Computed values

1. W3Mo5N8 [Cm], +0.5% uniaxial strain along [001]: PBE longest distance from Mo to its first shell of neighbours 2.250 Å, mean transverse strain -0.178 %
2. monoclinic Mo$_{4}$SSe$_{7}$ [Cm, monoclinic], under biaxial strain of +2.4% in the (100) plane: PBE+D3(BJ) longest distance from Mo to its first shell of neighbours 2.554 Å, strain normal to the (100) plane -0.944 %
3. orthorhombic NbWMo$_{2}$Se$_{8}$ [Pmm2, orthorhombic], under biaxial strain of +0.8% in the (010) plane: PBE+D3(BJ) longest distance from Mo to its first shell of neighbours 2.540 Å, strain normal to the (010) plane -0.302 %
4. monoclinic Ta$_{5}$MoC$_{6}$ [C2/m, monoclinic], P = 5 GPa: PBEsol longest distance from Mo to its first shell of neighbours 2.203 Å, change in volume -1.400 %
5. monoclinic WMoSe$_{4}$ [P2$_{1}$/m, monoclinic], uniaxial strain ∥ [100]: +1.2%: PBE+D3(BJ) longest distance from Mo to its first shell of neighbours 2.814 Å, mean transverse strain -0.322 %
6. W3MoS8 [Imm2]: PBE+D3(BJ) longest distance from Mo to its first shell of neighbours 2.407 Å
7. Mo3Fe3Ge2 [Pmmm], -1.5% uniaxial strain along [100]: PBE longest distance from Mo to its first shell of neighbours 2.938 Å, mean transverse strain 0.643 %
8. monoclinic Nb$_{2}$WMoO$_{8}$ [C2/m, monoclinic], under biaxial strain of +1.6% in the (100) plane: PBE longest distance from Mo to its first shell of neighbours 2.090 Å, strain normal to the (100) plane -1.915 %
9. W5Mo2 [C2/m], -2.4% biaxial strain in the (010) plane: PBE longest distance from Mo to its first shell of neighbours 2.769 Å, strain normal to the (010) plane 2.142 %
10. orthorhombic VMo$_{4}$ [Fmmm, orthorhombic]: PBE longest distance from Mo to its first shell of neighbours 3.157 Å
11. W2MoSi6 [C222], +0.5% biaxial strain in the (100) plane: PBEsol longest distance from Mo to its first shell of neighbours 2.685 Å, strain normal to the (100) plane -0.246 %
12. orthorhombic WMoO$_{6}$ [Amm2, orthorhombic], uniaxial strain ∥ [010]: +1.5%: PBE longest distance from Mo to its first shell of neighbours 1.899 Å, mean transverse strain -0.418 %
13. orthorhombic Nb$_{3}$MoRu$_{4}$ [Pmmm, orthorhombic], P = 20 GPa: r²SCAN longest distance from Mo to its first shell of neighbours 2.923 Å, change in volume -6.842 %
14. monoclinic WMo$_{4}$As$_{3}$P$_{2}$ [Cm, monoclinic], under biaxial strain of +2% in the (010) plane: PBE longest distance from Mo to its first shell of neighbours 2.634 Å, strain normal to the (010) plane -1.575 %
15. TaNbMo2P4 [Imm2], +0.8% biaxial strain in the (100) plane: PBE longest distance from Mo to its first shell of neighbours 2.485 Å, strain normal to the (100) plane -0.690 %
16. MoPAs [Cm], +0.8% uniaxial strain along [100]: r²SCAN longest distance from Mo to its first shell of neighbours 3.245 Å, mean transverse strain -0.162 %
17. TaWMo2 [P2/m], +1% biaxial strain in the (001) plane: r²SCAN longest distance from Mo to its first shell of neighbours 2.802 Å, strain normal to the (001) plane -0.902 %
18. orthorhombic WMoSe$_{6}$ [Pmma, orthorhombic]: PBE+D3(BJ) longest distance from Mo to its first shell of neighbours 2.482 Å
19. orthorhombic Mo$_{2}$RhPt [Pmm2, orthorhombic], under biaxial strain of -1.6% in the (100) plane: PBEsol longest distance from Mo to its first shell of neighbours 2.832 Å, strain normal to the (100) plane 2.184 %
20. monoclinic W$_{3}$MoSi$_{8}$ [P2/m, monoclinic], under biaxial strain of -1.5% in the (010) plane: r²SCAN longest distance from Mo to its first shell of neighbours 2.613 Å, strain normal to the (010) plane 0.510 %
21. orthorhombic W$_{3}$MoO$_{12}$ [Pmm2, orthorhombic], uniaxial strain ∥ [001]: -3%: PBEsol longest distance from Mo to its first shell of neighbours 1.895 Å, mean transverse strain 0.549 %
22. monoclinic Ti$_{3}$MoSi$_{3}$Ge [Pm, monoclinic], under biaxial strain of +3% in the (001) plane: PBE longest distance from Mo to its first shell of neighbours 2.834 Å, strain normal to the (001) plane -3.104 %
23. monoclinic ZrMoO$_{4}$ [P2$_{1}$, monoclinic], uniaxial strain ∥ [001]: +3%: PBEsol longest distance from Mo to its first shell of neighbours 2.165 Å, mean transverse strain -1.012 %
24. monoclinic CrBiMoSb$_{3}$ [Pm, monoclinic], uniaxial strain ∥ [100]: -1.2%: PBEsol longest distance from Mo to its first shell of neighbours 2.814 Å, mean transverse strain 0.426 %